Calculated properties

cubic CaVO3 (Pm-3m, No. 221)
functional: AM05+U
magnetic moment per atom: 0.20 μ_B/atom

high-temperature tetragonal La2NiO4, shear strain of +3.6% between the [100] and [001] directions
functional: PBEsol
remark: not the ground state
magnetic moment per atom: 0.07 μ_B/atom